Task: estimate the HSE06-D3(BJ)//r2SCAN+rVV10 with a ωB97M-V cluster correction result for the etch step (*O)3SiF + HCOOH(g) → (*O)2SiF(OCHO) + *OH (HCOOH breaking the Si-O back bond) on amorphous SiO2 surface with a coverage of 4.1 OH/nm² (at the Si atom initially bonded to one F (1.59 Å) and three O (1.60, 1.61, 1.63 Å), 1.63 Å bond cleaved, 1.45 nm² surface cell) (remark: not checked against measurements; one patch of a glass that a learned potential made; one site of one small amorphous model; the reference surface relaxed to a lower form; the surface is metastable, as it has a lower form).
Answer: adsorption energy of the pre-reaction complex (negative if exothermic) -0.80 eV and reaction energy from separated reactants to product -0.86 eV

Task: estimate the r2SCAN+rVV10//rev-vdW-DF2 result for breakdown of C2H5 already adsorbed on molybdenum (110) into CH3* and CH2* (remark: not checked against measurements).
Answer: reaction energy relative to isolated adsorbed species, without coadsorbate interactions -0.49 eV

Task: estimate the r2SCAN ΔSCF result for a Ga atom (neighbours O at 1.80, 1.84 and 1.93 Å; H at 1.65 Å; nearest metal Zn at 3.05 Å; 1.65 Å from the defect) at an O vacancy holding one H (charge +1; as H on metal; the missing O was bonded to 1 In, 1 Ga and 2 Zn; nearest metals Ga at 1.9 Å, Zn at 2.1 Å, Zn at 2.5 Å, In at 2.6 Å and Ga at 3.5 Å) in amorphous InGaZnO4 generated with a cooling rate of 3 K/ps (remark: not checked against measurements; a learned potential made the glass; without the cell's charged background, about 0.2 eV higher per unit of positive charge).
Answer: Ga 2p core-level shift (CLS) from the mean Ga binding energy in the pristine film -0.04 eV

Q: What does DFT (r2SCAN) give for the (C_i + O_i) complex in elemental silicon-I (charge 0, Cs symmetry, local vibrational mode: the 4th highest of 5, mostly of atoms other than the defect's C and O)?
A: The harm. freq. is 589 cm⁻¹, the harmonic LVM frequency with the defect's ¹⁶O replaced by ¹⁸O is 586 cm⁻¹ and the harmonic frequency with one ²⁸Si atom 1.78 Å from the defect's C replaced by ³⁰Si is 579 cm⁻¹.

Task: estimate the a mean-field microkinetic model on optB88-vdW//rev-vdW-DF2 (worse than guessing on published processes) result for thermal ALD of Ir on Ir(111) using Ir(EtCp)(COD) and HCHO (doses: 10 Pa for 2 s then 100 Pa for 10 s, with 5 s purges, cod: 1,5-cyclooctadiene) (remark: this model missed its lab check; the model has no sink for the precursor's carbon, so any that stays limits growth; no growth of Ir, with solid C favoured; that may be false, as this functional puts deposition too far uphill).
Answer: net Ir GPC at 100 °C 0.00 atoms/nm², net Ir GPC at 200 °C 0.00 atoms/nm², net Ir GPC at 300 °C 0.00 atoms/nm² and net Ir GPC at 400 °C 0.00 atoms/nm²

Q: What does rev-vdW-DF2//r2SCAN+rVV10 give for the reaction O(g) → O(surface) on clean Ru(10-10) surface after uptake of 26.2 O atoms/nm² (0.92 nm² slab cell) (remark: r2SCAN+rVV10 missed its lab check; a rebuilt layer, which a real surface needn't reach; r2SCAN+rVV10's magnetism here may be an artefact)?
A: The average ΔE of reaction over the coverage range from zero to the present coverage is -4.87 eV.

Q: What does DFT (r2SCAN) give for a Cd_Hf center in monoclinic hafnium(IV) oxide (total magnetic moment 0 μB for q = 0 and 1 μB for q = -1) (remark: one charge is never the lowest (negative U); the host also self-traps holes; such energies were too low in their lab check)?
A: The vertical photoionisation energy for hole release from charge state 0 is 4.44 eV.

Q: What does DFT (r2SCAN) give for a F_O center in hafnium zirconate (HfZrO4) [Pc] (ordered alloy, lowest-energy configuration for each charge state) (remark: not checked against measurements)?
A: The lowest principal elastic dipole moment at charge -1 and E_F = E_v (positive sign: defect expands the lattice) is 0.4 eV, the middle eigenvalue of the elastic dipole tensor, charge state -1, E_F at the valence band maximum (positive for lattice expansion) is 5.9 eV and the P_1 in the -1 charge state for E_F = E_v (elastic dipole principal values ordered P_1 ≥ P_2 ≥ P_3, positive for dilatation of the crystal) is 12.7 eV.

Task: estimate the r2SCAN + T-matrix and Boltzmann transport result for Be on C's site in 3C-SiC [F-43m] (charge +4, Be relaxed off the site, like an interstitial beside a vacancy, no free-carrier scattering, 1e20 defects/cm³) (remark: this method missed its lab check on dopants that give free carriers; may not be converged in the phonon mesh).
Answer: LTC at 300 K with the defect modelled solely by its mass difference ΔM 502 W/(m K)

Q: What does DFT (r2SCAN) give for GaN (wurtzite, P6_3mc) (single-domain (0001) epitaxial film, 0% in-plane biaxial strain) (remark: not checked against measurements)?
A: The piezoelectric modulus e33 is 0.73 C/m², the piezoelectric modulus e31 is -0.41 C/m², the piezoelectric modulus e15 is -0.28 C/m² and the piezoelectric modulus e31,f of a laterally clamped film is -0.58 C/m².

Task: estimate the rev-vdW-DF2 on r2SCAN+rVV10 geometries result for one Li atom on a free-standing trigonal-prismatic (1H) MoS2 monolayer missing two adjacent S atoms from its upper face (remark: the same calculation in r2SCAN+rVV10 missed its lab check).
Answer: E_b at the lowest-energy site, relative to the free atom (positive = bound) 2.62 eV, penetration transition-state energy vs. free atom 1.95 eV, relative energy of the deepest site (zero: adatom on pristine sheet) -0.89 eV and energy at the through-sheet saddle point with respect to an adatom on the defect-free sheet 3.67 eV

Q: What does r2SCAN-D4//ωB97X-D3(BJ) give for H⁻ production by DEA to gas-phase ReH4 with ReH3 as the neutral fragment (remark: not checked against measurements; a ground state's spin is unsure)?
A: The thermodynamic energy threshold E_thr at 0 K is 2.18 eV.

Q: What does LAK give for rock-salt titanium(III) nitride [Fm-3m] (at the r2SCAN equilibrium geometry)?
A: The average Fermi velocity is 7.66 ×10⁵ m/s.

Q: What does rev-vdW-DF2 give for Ir(CH3NC(CH3)NCH2)(CO)2 adsorbed on Al/Ir-terminated IrAl(110)?
A: The closest Ir(ads)–Al(surf) contact is 2.42 Å, the minimum Ir(ads)-Ir(surf) bond distance is 2.76 Å, the closest C(ads)–Ir(surf) contact is 1.99 Å, the r_max(Ir–N), adsorbate-internal bonds is 2.12 Å, the r_max(C–N), adsorbate-internal bonds is 1.45 Å and the d(C–C) in the adsorbate is 1.48 Å.

Task: estimate the DFT (r2SCAN) result for the Ca vacancy on Ca-terminated C15 Al2Ca(100) (ideal cut, lowest-energy termination) (remark: not checked against measurements; this ideal face wouldn't be stable in equilibrium).
Answer: effective formation energy at 300 °C relative to the stoichiometric bulk crystal 0.04 eV